According to HSEsol, hafnium replacing titanium (site 2 of 3) in Al2 C2 Ta1 Ti3 (No. 156) (on 1 of 12 sublattice sites) has an electronic DOS in a window of about ±0.4 eV centered on the Fermi energy of 0.262 states/eV per atom. At the rMGGAC level, NbW2MoB4 (Amm2) shows an electronic DOS in a window of about ±0.4 eV centered on the Fermi energy of 0.366 states/eV per atom.